Computed values

| formula | space group | theory | result |
|---|---|---|---|
| BaSrAuZn | F-43m | r²SCAN | imaginary part of the dielectric constant due to interband transitions at 0.5 eV 76; imaginary part of the dielectric constant due to interband transitions at 0.75 eV 25; imaginary part of the dielectric constant due to interband transitions at 1 eV 16; imaginary part of the dielectric constant due to interband transitions at 1.25 eV 11; imaginary part of the dielectric constant due to interband transitions at 1.5 eV 9.1; imaginary part of the dielectric constant due to interband transitions at 2 eV 8.5 |
| Zn6NbHf2 | P6/mmm | r²SCAN | imaginary part of the dielectric constant due to interband transitions at 0.5 eV 37; imaginary part of the dielectric constant due to interband transitions at 0.75 eV 32; imaginary part of the dielectric constant due to interband transitions at 1 eV 26; imaginary part of the dielectric constant due to interband transitions at 1.25 eV 22; imaginary part of the dielectric constant due to interband transitions at 1.5 eV 22; imaginary part of the dielectric constant due to interband transitions at 2 eV 17 |
| Al3Sr | P63/mmc | r²SCAN | imaginary part of the dielectric constant due to interband transitions at 3 eV 12; imaginary part of the dielectric constant due to interband transitions at 5 eV 4.5 |
| ReWTi | Cmcm | r²SCAN | imaginary part of the dielectric constant due to interband transitions at 3 eV 22; imaginary part of the dielectric constant due to interband transitions at 5 eV 21 |
| YScRhPd | F-43m | r²SCAN | imaginary part of the dielectric constant due to interband transitions at 3 eV 7.9; imaginary part of the dielectric constant due to interband transitions at 5 eV 11 |
| ZnPt4Ca2Ge3 | P-4m2 | r²SCAN | imaginary part of the dielectric constant due to interband transitions at 0.5 eV 78; imaginary part of the dielectric constant due to interband transitions at 0.75 eV 50; imaginary part of the dielectric constant due to interband transitions at 1 eV 31; imaginary part of the dielectric constant due to interband transitions at 1.25 eV 23; imaginary part of the dielectric constant due to interband transitions at 1.5 eV 18; imaginary part of the dielectric constant due to interband transitions at 2 eV 11 |
| IrOsEuSi2 | I-4m2 | r²SCAN | imaginary part of the dielectric constant due to interband transitions at 0.5 eV 44; imaginary part of the dielectric constant due to interband transitions at 0.75 eV 36; imaginary part of the dielectric constant due to interband transitions at 1 eV 20; imaginary part of the dielectric constant due to interband transitions at 1.25 eV 15; imaginary part of the dielectric constant due to interband transitions at 1.5 eV 12; imaginary part of the dielectric constant due to interband transitions at 2 eV 13 |
| NiAs-type NiBi | P63/mmc | r²SCAN | imaginary part of the dielectric constant due to interband transitions at 0.5 eV 69; imaginary part of the dielectric constant due to interband transitions at 0.75 eV 61; imaginary part of the dielectric constant due to interband transitions at 1 eV 45; imaginary part of the dielectric constant due to interband transitions at 1.25 eV 25; imaginary part of the dielectric constant due to interband transitions at 1.5 eV 21; imaginary part of the dielectric constant due to interband transitions at 2 eV 15 |
| In9MgSc2 | P4/mmm | r²SCAN | imaginary part of the dielectric constant due to interband transitions at 3 eV 15; imaginary part of the dielectric constant due to interband transitions at 5 eV 3.5 |
| Fe6CrV | Pm-3 | r²SCAN | imaginary part of the dielectric constant due to interband transitions at 0.5 eV 52; imaginary part of the dielectric constant due to interband transitions at 0.75 eV 37; imaginary part of the dielectric constant due to interband transitions at 1 eV 33; imaginary part of the dielectric constant due to interband transitions at 1.25 eV 27; imaginary part of the dielectric constant due to interband transitions at 1.5 eV 32; imaginary part of the dielectric constant due to interband transitions at 2 eV 36 |
| TaS2 (tantalum disulphide) | R-3m | r2SCAN+rVV10 | imaginary part of the dielectric constant due to interband transitions at 0.5 eV 0.02; imaginary part of the dielectric constant due to interband transitions at 0.75 eV 0.21; imaginary part of the dielectric constant due to interband transitions at 1 eV 3.0; imaginary part of the dielectric constant due to interband transitions at 1.25 eV 9.0; imaginary part of the dielectric constant due to interband transitions at 1.5 eV 8.5; imaginary part of the dielectric constant due to interband transitions at 2 eV 7.0 |
| NiSmGe3 | Cmmm | r²SCAN | imaginary part of the dielectric constant due to interband transitions at 3 eV 15; imaginary part of the dielectric constant due to interband transitions at 5 eV 11 |
| SrPt2In | Pmma | r²SCAN | imaginary part of the dielectric constant due to interband transitions at 0.5 eV 40; imaginary part of the dielectric constant due to interband transitions at 0.75 eV 31; imaginary part of the dielectric constant due to interband transitions at 1 eV 27; imaginary part of the dielectric constant due to interband transitions at 1.25 eV 28; imaginary part of the dielectric constant due to interband transitions at 1.5 eV 21; imaginary part of the dielectric constant due to interband transitions at 2 eV 14 |
| HgCu2GeTe2Se2 | Fmm2 | r2SCAN+rVV10 | imaginary part of the dielectric constant due to interband transitions at 3 eV 7.8; imaginary part of the dielectric constant due to interband transitions at 5 eV 8.6 |
| Pt3IrY2Si4 | P-4m2 | r²SCAN | imaginary part of the dielectric constant due to interband transitions at 3 eV 11; imaginary part of the dielectric constant due to interband transitions at 5 eV 8.8 |
| Al5PdLa | P4/mmm | r²SCAN | imaginary part of the dielectric constant due to interband transitions at 0.5 eV 24; imaginary part of the dielectric constant due to interband transitions at 0.75 eV 24; imaginary part of the dielectric constant due to interband transitions at 1 eV 26; imaginary part of the dielectric constant due to interband transitions at 1.25 eV 25; imaginary part of the dielectric constant due to interband transitions at 1.5 eV 20; imaginary part of the dielectric constant due to interband transitions at 2 eV 22 |
| SrMg2Ag3 | P6/mmm | r²SCAN | imaginary part of the dielectric constant due to interband transitions at 0.5 eV 45; imaginary part of the dielectric constant due to interband transitions at 0.75 eV 57; imaginary part of the dielectric constant due to interband transitions at 1 eV 35; imaginary part of the dielectric constant due to interband transitions at 1.25 eV 15; imaginary part of the dielectric constant due to interband transitions at 1.5 eV 10; imaginary part of the dielectric constant due to interband transitions at 2 eV 3.6 |
| AlMnZr | Imma | r²SCAN | imaginary part of the dielectric constant due to interband transitions at 3 eV 13; imaginary part of the dielectric constant due to interband transitions at 5 eV 7.7 |
| Sc2SiS | Cmcm | r²SCAN | imaginary part of the dielectric constant due to interband transitions at 0.5 eV 54; imaginary part of the dielectric constant due to interband transitions at 0.75 eV 29; imaginary part of the dielectric constant due to interband transitions at 1 eV 19; imaginary part of the dielectric constant due to interband transitions at 1.25 eV 14; imaginary part of the dielectric constant due to interband transitions at 1.5 eV 11; imaginary part of the dielectric constant due to interband transitions at 2 eV 12 |
| Zn2Ni5Si | I4/mmm | r²SCAN | imaginary part of the dielectric constant due to interband transitions at 0.5 eV 43; imaginary part of the dielectric constant due to interband transitions at 0.75 eV 38; imaginary part of the dielectric constant due to interband transitions at 1 eV 37; imaginary part of the dielectric constant due to interband transitions at 1.25 eV 41; imaginary part of the dielectric constant due to interband transitions at 1.5 eV 32; imaginary part of the dielectric constant due to interband transitions at 2 eV 16 |
| Sc4AuN3 | P63/mmc | r²SCAN | imaginary part of the dielectric constant due to interband transitions at 0.5 eV 25; imaginary part of the dielectric constant due to interband transitions at 0.75 eV 23; imaginary part of the dielectric constant due to interband transitions at 1 eV 23; imaginary part of the dielectric constant due to interband transitions at 1.25 eV 21; imaginary part of the dielectric constant due to interband transitions at 1.5 eV 13; imaginary part of the dielectric constant due to interband transitions at 2 eV 5.3 |
| Sc3Cu | Immm | r²SCAN | imaginary part of the dielectric constant due to interband transitions at 0.5 eV 70; imaginary part of the dielectric constant due to interband transitions at 0.75 eV 44; imaginary part of the dielectric constant due to interband transitions at 1 eV 25; imaginary part of the dielectric constant due to interband transitions at 1.25 eV 17; imaginary part of the dielectric constant due to interband transitions at 1.5 eV 17; imaginary part of the dielectric constant due to interband transitions at 2 eV 13 |
| AlCuZr2 | P4/mmm | r²SCAN | imaginary part of the dielectric constant due to interband transitions at 0.5 eV 59; imaginary part of the dielectric constant due to interband transitions at 0.75 eV 53; imaginary part of the dielectric constant due to interband transitions at 1 eV 38; imaginary part of the dielectric constant due to interband transitions at 1.25 eV 31; imaginary part of the dielectric constant due to interband transitions at 1.5 eV 31; imaginary part of the dielectric constant due to interband transitions at 2 eV 19 |
| Rh5Zr2Si | Pbam | r²SCAN | imaginary part of the dielectric constant due to interband transitions at 3 eV 22; imaginary part of the dielectric constant due to interband transitions at 5 eV 13 |